Computed values

cesium calcium selenide (Cs2CaSe2) (C2/c, No. 15), selenium-site arsenic, substituted fraction x = 1/12; vdW-DF2; calculated gap between filled and empty levels: 0.262 eV
Ag2In2STe3 (C2, No. 5); DFT-LDA; calculated gap between filled and empty levels: 0.091 eV
Ge10SiSn (Cm, No. 8), neutral germanium vacancy (site 5 of 10), simulation box of 36 atoms; r2SCAN meta-GGA; calculated gap between filled and empty levels: 0.000 eV
Al3As2In5Sb6 (Pm, No. 6), arsenic-site tellurium (next to 3 Al and 1 In), substituted fraction x = 1/4; DFT-LDA; calculated gap between filled and empty levels: 0.000 eV
S2Se8Zr5 (P-1, No. 2), sulfur-site antimony, substituted fraction x = 1/4; HSE06+D3(BJ); calculated gap between filled and empty levels: 0.000 eV
Mn2SnS6 (C2/m); DFT-LDA (remark: doubtful: the moment doesn't fit the electron count, so bands are partly filled on this k-mesh); calculated gap between filled and empty levels: 0.000 eV
Rb-Sn-Bi compound RbSnBi (P63mc, No. 186), neutral tin vacancy, simulation box of 24 atoms; r²SCAN+D3(BJ); calculated gap between filled and empty levels: 0.000 eV
Pt5S4Se6 (P3m1, No. 156); HSE06+D3(BJ) (remark: doubtful: it relaxed to a cell whose proportions differ from the given one's by over 8%); calculated gap between filled and empty levels: 0.000 eV
copper cadmium indium selenide (CuCd2InSe4) (Cm, No. 8); PBEsol+D3; calculated gap between filled and empty levels: 0.000 eV
AgIn2Po3At (P1); MS1; calculated gap between filled and empty levels: 0.000 eV
Al6C3N2 (R-3m, No. 166), aluminum-site silicon (next to 1 C and 3 N), substituted fraction x = 1/24; GGA-PBEsol; calculated gap between filled and empty levels: 0.000 eV
Al2As6Ga5Sb (R3m, No. 160), aluminum-site magnesium (next to 4 As), substituted fraction x = 1/6; r2SCAN meta-GGA; calculated gap between filled and empty levels: 0.000 eV